Simulation summary

DFT-LDA run on W2MoReS8 (space group Pmm2), Ta substituting for W (site 1 of 2), 1 in 4 (remark: doubtful: it includes the strain energy of another functional's geometry) finished: substitutional energy = -2.19 eV
DFT (PBEsol) run on Mo3 S1 Se5, 2D sheet (remark: doubtful: it includes the strain energy of another functional's geometry) finished: E_mix (reference: MoS2 and MoSe2 sheets of the same type) = -0.139 meV atom⁻¹
DFT (PBE) run on tetragonal O2 Sc2 Se1 (space group I4/mmm, tetragonal), neutral O vacancy, 25-atom supercell, referenced to the pure elements (remark: doubtful: it includes the strain energy of another functional's geometry) finished: ΔEf = 5.37 eV
RPBE run on NbMn, (010) film, about 11 Å thick ({110} on the underlying cubic axes), with V for the outermost Mn finished: magnetic moment = 0.11 μ_B/atom